Calculated properties

Within r2SCAN+rVV10, amorphous 48.1MgO-19.6Al₂O₃-25.3SiO₂-7Na₂O (mol%) (remark: a learned potential made the glass) is found to have an average Born effective charge of Al of 2.56 e, an average Born effective charge of Mg of 1.97 e, an average Born effective charge of Na of 1.09 e, an average Born effective charge of O of -1.73 e and an average Born effective charge of Si of 2.93 e.
amorphous 51.5Nb₂O₅-48.5TiO₂ (mol%) was studied in r2SCAN+rVV10 (remark: a learned potential made the glass), where its average Born effective charge of Nb equals 6.49 e, its average Born effective charge of O equals -2.61 e and its average Born effective charge of Ti equals 5.34 e.
amorphous 47.1La₂O₃-42.6MgO-10.3SiO₂ (mol%) was studied in r2SCAN+rVV10 (remark: a learned potential made the glass), where its average Born effective charge of La equals 4.00 e, its average Born effective charge of Mg equals 1.97 e, its average Born effective charge of O equals -2.40 e and its average Born effective charge of Si equals 3.05 e.
Within r2SCAN+rVV10, amorphous Zr67Si33 oxynitride with 22% N (remark: a learned potential made the glass) is found to have an average Born effective charge of N of -2.82 e, an average Born effective charge of O of -2.39 e, an average Born effective charge of Si of 3.56 e and an average Born effective charge of Zr of 4.91 e.
Within r2SCAN+rVV10, amorphous Si66Al12P12Y10 oxide (remark: a learned potential made the glass) is found to have an average Born effective charge of Al of 2.75 e, an average Born effective charge of O of -1.66 e, an average Born effective charge of P of 3.50 e, an average Born effective charge of Si of 3.23 e and an average Born effective charge of Y of 3.55 e.
amorphous Hf59Al34Ti7 oxide was studied in r2SCAN+rVV10 (remark: a learned potential made the glass), where its average Born effective charge of Al equals 3.00 e, its average Born effective charge of Hf equals 4.89 e, its average Born effective charge of O equals -2.30 e and its average Born effective charge of Ti equals 4.56 e.
Within r2SCAN+rVV10, a-As₃₀Ge₂₀Te₅₀ (remark: a learned potential made the glass) is found to have an average Born effective charge of As of 0.35 e, an average Born effective charge of Ge of 2.01 e and an average Born effective charge of Te of -1.03 e.
amorphous 56.1HfO₂-18.7La₂O₃-17.3Al₂O₃-7.9Ta₂O₅ (mol%) was studied in r2SCAN+rVV10 (remark: a learned potential made the glass), where its average Born effective charge of Al equals 2.89 e, its average Born effective charge of Hf equals 4.82 e, its average Born effective charge of La equals 4.22 e, its average Born effective charge of O equals -2.38 e and its average Born effective charge of Ta equals 5.81 e.
Within r2SCAN+rVV10, a-Si₂₃As₁₇Te₆₀ (remark: a learned potential made the glass) is found to have an average Born effective charge of As of 0.32 e, an average Born effective charge of Si of 1.76 e and an average Born effective charge of Te of -0.76 e.
Within r2SCAN+rVV10, a-Al₀.₄₂Si₀.₃₆Hf₀.₂₂O₁.₂₈N₀.₃₄ (remark: a learned potential made the glass) is found to have an average Born effective charge of Al of 2.84 e, an average Born effective charge of Hf of 4.43 e, an average Born effective charge of N of -2.37 e, an average Born effective charge of O of -1.99 e and an average Born effective charge of Si of 3.30 e.
Within r2SCAN+rVV10, a-Si₃₆Ge₂₈Se₃₆ (remark: a learned potential made the glass) is found to have an average Born effective charge of Ge of 0.63 e, an average Born effective charge of Se of -1.60 e and an average Born effective charge of Si of 1.11 e.
Within r2SCAN+rVV10, amorphous 78.5SnO₂-11.5ZrO₂-4.7In₂O₃-5.2ZnO (mol%) (remark: a learned potential made the glass) is found to have an average Born effective charge of In of 3.45 e, an average Born effective charge of O of -2.13 e, an average Born effective charge of Sn of 4.12 e, an average Born effective charge of Zn of 2.27 e and an average Born effective charge of Zr of 5.07 e.
amorphous P9Se91 was studied in r2SCAN+rVV10 (remark: a learned potential made the glass), where its average Born effective charge of P equals 1.65 e and its average Born effective charge of Se equals -0.17 e.
Within r2SCAN+rVV10, amorphous Ta82Si18 oxide (remark: a learned potential made the glass) is found to have an average Born effective charge of O of -2.36 e, an average Born effective charge of Si of 4.12 e and an average Born effective charge of Ta of 6.01 e.
a-Al₀.₄₆Ba₀.₂Mg₀.₁₉Si₀.₁₅O₁.₀₇₃N₀.₂₀₄ was studied in r2SCAN+rVV10 (remark: a learned potential made the glass), where its average Born effective charge of Al equals 2.54 e, its average Born effective charge of Ba equals 2.65 e, its average Born effective charge of Mg equals 1.97 e, its average Born effective charge of N equals -2.17 e, its average Born effective charge of O equals -1.93 e and its average Born effective charge of Si equals 2.95 e.
amorphous 39.9Al₂O₃-35SiO₂-25.2MgO (mol%) was studied in r2SCAN+rVV10 (remark: a learned potential made the glass), where its average Born effective charge of Al equals 2.75 e, its average Born effective charge of Mg equals 2.06 e, its average Born effective charge of O equals -1.77 e and its average Born effective charge of Si equals 3.08 e.
Within r2SCAN+rVV10, amorphous Ge16Se84 (remark: a learned potential made the glass) is found to have an average Born effective charge of Ge of 2.33 e and an average Born effective charge of Se of -0.44 e.
Within r2SCAN+rVV10, amorphous 75SiO₂-16.2La₂O₃-8.8Al₂O₃ (mol%) (remark: a learned potential made the glass) is found to have an average Born effective charge of Al of 2.77 e, an average Born effective charge of La of 3.92 e, an average Born effective charge of O of -1.85 e and an average Born effective charge of Si of 3.22 e.
amorphous 60.3SnO₂-14.1Ga₂O₃-14.1In₂O₃-11.5WO₃ (mol%) was studied in r2SCAN+rVV10 (remark: a learned potential made the glass), where its average Born effective charge of Ga equals 3.14 e, its average Born effective charge of In equals 3.44 e, its average Born effective charge of O equals -2.08 e, its average Born effective charge of Sn equals 4.12 e and its average Born effective charge of W equals 5.60 e.
Within r2SCAN+rVV10, a-Al₀.₅₆Si₀.₂₆Hf₀.₁₈O₀.₆₈₈N₀.₆₈₈ (remark: a learned potential made the glass) is found to have an average Born effective charge of Al of 2.79 e, an average Born effective charge of Hf of 4.44 e, an average Born effective charge of N of -2.49 e, an average Born effective charge of O of -2.14 e and an average Born effective charge of Si of 3.21 e.
Within r2SCAN+rVV10, a-As₁₂Ge₈S₈₀ (remark: a learned potential made the glass) is found to have an average Born effective charge of As of 1.68 e, an average Born effective charge of Ge of 2.51 e and an average Born effective charge of S of -0.50 e.
Within r2SCAN+rVV10, amorphous 58GeO₂-42SiO₂ (mol%) (remark: a learned potential made the glass) is found to have an average Born effective charge of Ge of 3.22 e, an average Born effective charge of O of -1.62 e and an average Born effective charge of Si of 3.28 e.
Within r2SCAN+rVV10, amorphous Hf95Nb5 oxide (remark: a learned potential made the glass) is found to have an average Born effective charge of Hf of 5.08 e, an average Born effective charge of Nb of 5.62 e and an average Born effective charge of O of -2.52 e.
Within r2SCAN+rVV10, amorphous Sb17Sn5Se78 (remark: a learned potential made the glass) is found to have an average Born effective charge of Sb of 2.72 e, an average Born effective charge of Se of -0.78 e and an average Born effective charge of Sn of 3.09 e.